Simulation summary

According to DFT-PBEsol, fcc ruthenium has a density of states within about 0.2 eV of the Fermi level of 1.043 states/eV per atom and a mean Fermi velocity of 6.963 10⁵ m/s.

At the DFT-PBEsol level, Ge2SnN4 (Pm) shows a shear modulus (Hill average) of 45.58 GPa, a Young's modulus (Hill average) of 121.0 GPa and a highest zone-centre vibration of the computed cell of 870.1 cm⁻¹.

At the MACE-MPA-0 (machine-learned potential) level, TaNb2N3 (Amm2) shows a volume of 11 Å³ per atom.

According to HSE06+D3(BJ)-ATM, InAl5As6 (Pmm2) has a calculated band gap of 1.9 eV.